Calculated properties

bare β-Si3N4(0001), band of the antisymmetric deformation of CH3 bonded to N (the lower in wavenumber of 2 such; one mode per cell) at the reacting site after the step Hf(NEtMe)4 → Hf(NEtMe)3* + NEtMe*, 1.5 nm² cell
functional: rev-vdW-DF2
remark: not checked against measurements; the product may have lower forms
surface-normal component of the infrared intensity per cell: 1.0 km/mol

otherwise hydrogen-saturated 2×1 silicon (001) surface, band of the antisymmetric B-H stretch of BH2 bonded to two Si (one mode per cell) at the reacting site after the step B2H6(g) → BH3* + BH3(g) (at the two atoms of one dimer (bare Si and bare Si)), 2.4 nm² supercell
functional: rev-vdW-DF2
remark: not checked against measurements; the product may have lower forms
surface-normal component of the infrared intensity per cell: 0.0 km/mol

α-cristobalite SiO2(101) with 4.9 single silanols per nm², band of the antisymmetric deformation of CH3 bonded to C (12 modes per cell) at the reacting site after the step O-H* + Mo(NtBu)2(NMe2)2 → O-Mo(NtBu)2(NMe2)* + HNMe2, 1.6 nm² cell
functional: PBEsol
remark: not checked against measurements; the product may have lower forms
surface-normal component of the infrared intensity per cell: 16 km/mol

(0001)-oriented α-Al2O3 with a hydroxylated surface (15.3 bridging OH sites/nm²), band of the bend of CH bonded to two C (mixed with the C-C stretch of CH bonded to two C; bend of CH bonded to two C and Hf; the 3rd highest in wavenumber of 7 such; one mode per cell) at the reacting site after the step O-H* + Hf(MeCp)2Me(OMe) → O-Hf(MeCp)2(OMe)* + CH4, 1.4 nm² supercell
functional: PBEsol
remark: not checked against measurements; the product may have lower forms
surface-normal component of the infrared intensity per cell: 2.0 km/mol

hydroxylated monoclinic HfO2(-111) slab carrying 2.3 bridging and 2.3 terminal OH groups per square nanometer, band of the bend of OH bonded to two Hf (the higher in wavenumber of 2 such; one mode per cell) at the reacting site after the step O-H* + SiMe3Cl → O-SiMe3* + HCl, 1.3 nm² supercell
functional: PBEsol
remark: not checked against measurements; the product may have lower forms; rough, from few k-points
per-cell infrared absorption intensity summed over x and y in the surface plane: 120 km/mol

Ge(100)-(2×1):H with one H bonded to each Ge of every dimer, band of the antisymmetric Hf-N stretch of N bonded to two C and Hf (mixed with the rock of CH3 bonded to N; one mode per cell) at the reacting site after the step Ge-H* + Hf(NEtMe)4 → Ge-Hf(NEtMe)3* + HNEtMe, 1.3 nm² supercell
functional: rev-vdW-DF2
remark: not checked against measurements; the product may have lower forms
surface-normal component of the infrared intensity per cell: 0.2 km/mol

fluorinated hexagonal La2O3(0001), with 15.0 F per nm², band of the skeletal bend at La bonded to five F and three O (mixed with the antisymmetric La-O stretch of O bonded to three La; the higher in wavenumber of 2 such; one mode per cell), 1.2 nm² supercell
functional: PBEsol
remark: not checked against measurements; one of several forms of this termination; rough, from few k-points
per-cell infrared absorption intensity summed over x and y in the surface plane: 55 km/mol